Simulation summary

With optB88-vdW, we obtain for LaPdP [P63/mmc, No. 194] (remark: doubtful) a density of states within about 0.4 eV of the Fermi energy of 0.383 states/eV per atom.
With r2SCAN+SOC, we obtain for ScZrRuIr [Imm2, No. 44] a density of states within about 0.4 eV of the Fermi energy of 0.315 states/eV per atom.
With HISS, we obtain for Cd at the Mg position (site 2 of 5) in Mg15Mn [P-6m2, No. 187] (1 in 30) a density of states within about 0.4 eV of the Fermi energy of 0.316 states/eV per atom, a spin polarization near EF of -4.38 %, a total magnetic moment per cell of 8.981 Bohr magnetons and a largest on-site spin moment of 4.728 Bohr magnetons.
Calculations on Zn at the Au position in BaMg2AuSi [I4mm, No. 107] (1 in 5) with HSE12s yield a density of states within about 0.4 eV of the Fermi energy of 0.363 states/eV per atom.